Calculated properties

HSE06 on r²SCAN geometries predicts that a Zn atom (bonded to 4 O; 3.31 Å from the defect) at interstitial H (charge +1; as a hydroxyl; nearest metals Ga at 2.4 Å, In at 2.6 Å, Zn at 2.8 Å, Ga at 3.2 Å and Zn at 3.3 Å) in low-density a-InGaZnO4 (ρ = 4.75 g/cm³) (remark: such values missed their lab check; a learned potential made the glass) has a C_Q (e²qQ/h) of ⁶⁷Zn of 20.8 MHz.